Calculations on the neutral Zn_Mg defect (next to 1 Ir, 3 Mg and 12 Zn) in Mg₃IrZn₈ in #156 (36-atom cell, from the pure elements) with hybrid DFT (HSE06) (remark: doubtful: it includes the strain energy of another functional's geometry) yield a defect formation energy of 0.62 eV.
Calculations on MgNbGa₂ in #123 with DFT (PBEsol) yield a density of states within about 0.4 eV of the Fermi level of 0.562 states/eV per atom.
With WC, we obtain for the Bi_Sn defect (site 2 of 3) in Sn₃Ge₃Se₅Te in #156 (1 in 9) (remark: doubtful: it includes the strain energy of another functional's geometry) a substitution energy of 0.67 eV.
Calculations on the (10-10) surface of SrPt3Si2 in P63/mmc (10.9 Å film) with r2SCAN+SOC yield a work function of 4.27 eV.
With PET-MAD-S 1.6 (machine-learned potential), we obtain for Ag₆BiSbS₄Se₄ in #1 an energy of formation of -0.13 eV/atom.
Calculations on the (101) surface of LaY₄Ag in #123 (10.4 Å film) with mBEEF yield a work function of 3.00 eV.
Calculations on the neutral V_B defect in Al₂GaB₃N₆ in #157 (36-atom cell) with DFT (PBEsol) yield a net spin moment of the cell of 1.022 μB and a largest spin moment on one atom of 0.293 μB.
With DFT (r2SCAN), we obtain for Co4Ni3Pt2Cu in Cm an energy of formation of -0.02 eV/atom.
Calculations on the neutral V_O defect (next to 1 Cd and 3 Mg) in ordered Mg₀.₂₅Cd₀.₂₅Zn₀.₅O in #160 (32-atom cell) with DFT (PBEsol) yield a theoretical widest gap near the Fermi level of 1.044 eV and a theoretical gap between filled and empty levels of 1.044 eV.
With SevenNet-0 (machine-learned potential), we obtain for the Cd_In defect in Mg₂NbIn in #123 (1 in 8) a substitution energy of 0.44 eV.
With PET-OMAD-S (machine-learned potential), we obtain for RbAuS2 in Cmcm a volume of 33.1 Å³/atom.
With DFT (PBEsol), we obtain for a (110) film of Ti₂FeIn (about 8 Å thick (on the ordered crystal's own axes), with Al for the outermost In) a work function of 4.39 eV.